Compound & Space group & Method & Largest local spin magnetic moment μ$_{spin}$ [μ_B] \\
\hline
K2BaMnV2O8 & P-3m1 & PBEsol+U & 4.570 \\